Simulation summary

copper gallium aluminum selenide Cu$_3$GaAl$_2$Se$_6$ [C2], Vac$_{Cu}$ center, site 2b at 0 0.25 0.5, in the growth that favours it most | r2SCAN with HSE06 band edges | defect formation energy at mid-gap -0.40 eV
intermetallic Fe$_3$Pd$_4$ [C2/m], (100) surface, terminated by Fe over Pd | DFT (r2SCAN) | outward displacement of the outermost Fe atoms relative to the slab centre -0.35 Å
ordered Cd$_{0.25}$Zn$_{0.75}$S [P$\bar{4}$3m], (210) surface, terminated by Cd (out of CdZn) over S, half a plane of Zn and S and, on the other side, terminated by half a plane of Zn over S, Zn (out of CdZn) and S | DFT (r2SCAN) | mean surface excess energy per unit area 0.65 J m⁻² | mean tensile surface stress τ (in-plane average) 0.0 N/m
lanthanum magnesium platinum germanide LaMgPtGe$_2$ [I$\bar{4}$m2], (101) surface, terminated by half a plane of La over Mg and, on the other side, terminated by half a plane of La over Pt | DFT (r2SCAN) | mean surface excess energy per unit area 1.31 J m⁻² | mean tensile surface stress τ (in-plane average) 0.8 N/m